First-principles data

Compound & Symmetry & System & Method & Result \\
\hline
Mn₃Sr₂As₂O₂ & C2/m, #12 & As-site Sb (Sb(As)), 1 in 8 & r2SCAN & near-Fermi-level density of states (DOS, window half-width ≈ 0.4 eV) 0.321 states/eV per atom; degree of spin polarisation around E_F -9.42 %; net magnetic moment of the simulation cell (spin only) 54.67 Bohr magnetons; highest spin moment of any atom 4.265 Bohr magnetons \\
Ag₈Pd₃ & C2/m, #12 & - & WC & near-Fermi-level density of states (DOS, window half-width ≈ 0.4 eV) 0.274 states/eV per atom \\
Au₂YSi₂ & I4/mmm, #139 & - & HSE06 & near-Fermi-level density of states (DOS, window half-width ≈ 0.4 eV) 0.206 states/eV per atom \\
MoZr₂Si₂ & P4/mbm, #127 & neutral missing Mo atom (v(Mo)), 30-atom cell & PBEsol & near-Fermi-level density of states (DOS, window half-width ≈ 0.4 eV) 0.436 states/eV per atom \\